Compound  Symmetry  Case  lab value  Theory  Formation energy per atom [eV/atom]
Zr$_{3}$N$_{3}$I$_{2}$Cl$_{2}$  No. 1  -  -  r²SCAN+rVV10  -1.79
NiCuAl$_{2}$  No. 225  -  -  PBE  -0.44
cubic Al12Mg16Sm  I-43m  -  -  r2SCAN  -0.08
Li$_{2}$NiF$_{6}$  No. 136  -  -  r2SCAN  -2.43
EuPdPb  Pnma  -  -  PBE  -0.65
Sc$_{2}$CrFeSi$_{2}$  No. 11  spin polarization neglected  -  r2SCAN  -0.43
BaMgSb  No. 129  -  -  r²SCAN+rVV10  -0.83
LuAlSe3  Pnma  -  -  r²SCAN+rVV10  -1.50
CoGa$_{4}$  No. 229  -  -  r2SCAN  -0.08
CrFe$_{2}$Co$_{2}$B$_{5}$  No. 11  -  -  r2SCAN  -0.29
BaCuO2  Cmcm  -  -  r2SCAN  -1.84
LiLaTc2O6  Pmc21  -  -  PBEsol  -2.08
nickel chloride  No. 227  -  NiCl2 (CdCl2 type, R-3m): formation enthalpy = -305.5 kJ/mol, or -1.055 eV/atom  r²SCAN+rVV10  -1.13
LiMo$_{2}$N$_{3}$  No. 194  -  -  r2SCAN  -0.76
Al$_{2}$Ti$_{2}$O$_{7}$  No. 8  -  -  r2SCAN  -3.27
Na$_{2}$Zr$_{2}$O$_{5}$  No. 15  -  -  r2SCAN  -3.01
Cs$_{2}$MgBr$_{4}$  No. 62  -  -  HSEsol  -1.84
SrCuMnF7  C2/c  -  -  r2SCAN  -2.94
alpha-AgSbS2  C2/c  -  AgSbS2 (phase not stated): formation enthalpy = -103 kJ/mol (298 K, EMF)  PBE  -0.20
MnBe$_{3}$  No. 194  -  -  r2SCAN  -0.10
CaCO3  P321  -  CaCO3 (marble (calcite), R-3c): formation enthalpy = -1207 kJ/mol (298 K)  r2SCAN  -2.42
Pd$_{2}$AlSi$_{2}$  No. 139  -  -  r2SCAN  -0.19
FeHfTe  No. 164  -  -  r²SCAN+rVV10  -0.41
MgPtAu4  Cmmm  -  -  r2SCAN  -0.33
GdMg$_{6}$  No. 166  -  -  PBE  -0.02
Ba8Co8O23  P63/mmc  -  -  r²SCAN+U  -1.98
Ni$_{9}$O$_{8}$F$_{2}$  No. 166  -  -  r²SCAN+U  -1.38
K$_{2}$PdP$_{2}$  No. 63  -  -  HSE06  -0.62
FeCoP  No. 129  -  -  PBE  -0.50
triclinic BaHfO5Si  P-1  -  -  r2SCAN  -3.44
Ac$_{2}$MnPdO$_{6}$  No. 12  -  -  r²SCAN+U  -2.62
lithium borocarbide  No. 216  -  -  PBE  0.21